DFT results

| Compound | Symmetry | Case | Functional | Remark | Result |
|---|---|---|---|---|---|
| bare, unpassivated (101) surface of the anatase polymorph of TiO2 | - | surface O atom (bonded to O and 3 Ti; 0.5 Å below the adsorbate-free surface's top heavy atom; one of 2 alike) beside reacted F2 (split into 2 × F (on Ti)), adsorption density 0.86 nm⁻² | r²SCAN+rVV10 | other products may be lower | bonded O–O distance 1.46 Å; O-Ti bond length (min) 2.12 Å; longest O–Ti bond 2.27 Å |
| TaN(10-11) surface reaction Ta(NH2)Cl* → Ta(NH)Cl* + H* (ε phase, N-terminated slab) | - | - | rev-vdW-DF2 | this method missed its lab check | activation energy from the adsorbed reactant 0.86 eV |
| short-circuited metal-ferroelectric-metal capacitor of P4mm BaTiO3(001) with SrO-terminated SrRuO3(001) as the metal | - | 17 cation planes thick, ending in TiO2, cubic perovskite SrRuO3 strained to fit the film, abrupt single-domain model, with Hf in place of all the outermost cations at its top interface, polarized toward the top interface, at the interface that the polarization points toward | r²SCAN+rVV10 | not checked against measurements | 2D density of Hf(film)···O(electrode) close contacts 6.4 per nm²; minimum d(Hf–O) across the interface (film Hf, electrode O) 2.01 Å; average Hf–O contact length (Hf in the film, O in the electrode) 2.01 Å; 2D density of O(film)···Sr(electrode) close contacts 25.4 per nm²; minimum d(O–Sr) across the interface (film O, electrode Sr) 3.04 Å; average O–Sr contact length (O in the film, Sr in the electrode) 3.04 Å |
| CCHCHCHC(C)CC* on Mo(321) | - | - | r²SCAN+rVV10//rev-vdW-DF2 | the same calculation in rev-vdW-DF2 missed its lab check | E_form using CH4 gas and H2 gas as references 7.79 eV |
| amorphous indium gallium zinc oxide with an atomic ratio of In:Ga:Zn = 1:1:2 | - | Zn atom (bonded to 5 O; 2.60 Å from the defect) at interstitial H (charge +1; as a hydroxyl; nearest metals Zn at 2.5 Å, Zn at 2.6 Å, Zn at 2.6 Å, Zn at 2.9 Å and Zn at 3.0 Å) | r2SCAN | such values missed their lab check; a learned potential made the glass; includes a lasting rearrangement of the glass | electric quadrupole interaction constant C_Q(⁶⁷Zn) -27.1 MHz; EFG tensor asymmetry 0.56 |
| the reaction Co(CH2CHCH)(CO)3* → Co(CO)3* + CH2CHCH* on Al/Co-terminated CoAl(110) | - | - | RPBE//rev-vdW-DF2 | this method puts whole depositions too far uphill; the program warned about an electronic state | ΔE of reaction with adsorbates at infinite separation -0.04 eV |
| amorphous SiO2 with 4.1 OH per nm² | - | reaction OH* + HCOOH → O2CH* + H2O, 1.45 nm² cell | optB88-vdW//r²SCAN+rVV10 | not checked against measurements; one patch of a glass that a learned potential made; other bonds change too; the slab has a lower form | final-state energy with products adsorbed, relative to reactants at infinite separation -0.50 eV; reaction energy from the separated reactants to the separated products 0.08 eV; gaseous product desorption energy 0.57 eV |
| C | Fd-3m, #227 | non-dissociated screw dislocation, slip vector 1/2⟨110⟩, dislocation line ∥ ⟨110⟩, minimum-energy core of those found, 10 Å between the two cores of the dipole | r2SCAN | the same calculation in HSE06 missed its lab check | topmost filled level measured from the top of the bulk valence band, at a bulk gap of 4.38 eV 0.03 eV; lowest unoccupied level relative to the bulk VBM (bulk band gap 4.38 eV) 3.66 eV |
| Ga-Zn-O in the amorphous phase (Ga:Zn at. ratio 2:1) | - | O atom (bonded to 2 Ga and 1 Zn; 2.79 Å from the defect) at an O vacancy holding two H (charge 0; as two H on metals; the missing O was bonded to 3 Ga; nearest metals Ga at 1.6 Å, Ga at 2.2 Å, Ga at 3.1 Å, Zn at 3.2 Å and Ga at 3.3 Å) | HSE06 on r²SCAN geometries | such values missed their lab check; a learned potential made the glass | electric quadrupole coupling constant C_Q of the O-17 nucleus 5.01 MHz |
| Cu/Ir(2 ML)/Ru(0001) (single adatom, pseudomorphic film) | - | - | PBEsol | not checked against measurements; the added element's arrangement is assumed | surface migration energy by the hopping mechanism, easiest direction 0.157 eV |
| gaseous In(NH2)3 | - | name: triamidoindium | binary-encounter-Bethe (BEB) theory on Hartree-Fock orbitals with an ωB97M-V threshold | not checked against measurements | total electron-impact ionization cross section at 70 eV 11.9 Å²; total electron-impact ionization cross section at 100 eV 11.8 Å²; total electron-impact ionization cross section at 200 eV 9.74 Å²; total electron-impact ionization cross section at 500 eV 5.96 Å²; total electron-impact ionization cross section at 1000 eV 3.68 Å² |
| diamond cubic Si | Fd-3m | O on Si's site, charge -1, 1 unpaired electron, O relaxed off the site, like an interstitial beside a vacancy, no free-carrier scattering, 1e20 defects/cm³ | PBEsol (partly with r²SCAN force constants) + T-matrix and Boltzmann transport | the same calculation in r2SCAN missed its lab check on dopants that give free carriers; leaves out scattering by the defect's spin or reorientation; from a small supercell, whose images affect the defect strongly; rough, as an atom is too loosely held to be harmonic; sensitive to a small gap between the defect's levels | lattice thermal conductivity κL at room temperature for a boundary mean free path of 20 nm 10.1 W m⁻¹ K⁻¹; lattice thermal conductivity κL at room temperature for a boundary mean free path of 100 nm 16.2 W m⁻¹ K⁻¹; lattice thermal conductivity κL at room temperature for a boundary mean free path of 1000 nm 22.5 W m⁻¹ K⁻¹ |